Computed values

r2SCAN gives TiP-type HfP in P63/mmc a K0 of 153 GPa. r2SCAN predicts that Sc4HfAl3 in P4/mmm has a K0 of 82 GPa. r2SCAN gives CaMgSnO4 in Imma a K0 of 130 GPa. r2SCAN predicts that huntite-type HoAl3(BO3)4 has a K0 of 207 GPa. r2SCAN predicts that KZn13 in Fm-3c has a K0 of 77 GPa. r2SCAN gives LiSr2Ge3 in Fmmm a K0 of 44 GPa. r2SCAN gives PtCuSn2 in P-3m1 a K0 of 109 GPa. r2SCAN predicts that MnFe4Ga in P-1 has a K0 of 135 GPa. r2SCAN predicts that LaZn2Si2 in P4/nmm has a K0 of 85 GPa. r2SCAN predicts that NdPtSn in P-62m has a K0 of 110 GPa. r2SCAN predicts that BaHo2ZnO5 in Pnma has a K0 of 144 GPa. r2SCAN+U+rVV10 predicts that CoSeO4·5H2O in P-1 has a K0 of 39 GPa.